Computed values

Formula & Space group & System & experiment & Theory & Result \\
\hline
Li$_{2}$TaSbO$_{6}$ & R$\bar{3}$ & - & - & PBE & wavenumber of the lowest-lying optical phonon at the Brillouin zone centre (negative if imaginary) 92.72 1/cm; mean clamped-ion dielectric constant 4.635; directionally averaged long-wavelength refractive index 2.153; signed birefringence (n$_{ε}$ − n$_{ω}$) 0.058 \\
Cs2InTiH6 & Fm-3m & - & - & MACE-MPA-0 (machine-learned potential) & wavenumber of the lowest-lying optical phonon at the Brillouin zone centre (negative if imaginary) 55.63 1/cm \\
wurtzite AlP & P63mc & - & AlP (F-43m): electronic permittivity = 7.54 & PBEsol & wavenumber of the lowest-lying optical phonon at the Brillouin zone centre (negative if imaginary) 97.84 1/cm; mean clamped-ion dielectric constant 8.409 \\
MoWS4 & - & sheet & - & PBE & wavenumber of the lowest-lying optical phonon at the Brillouin zone centre (negative if imaginary) 143.4 1/cm \\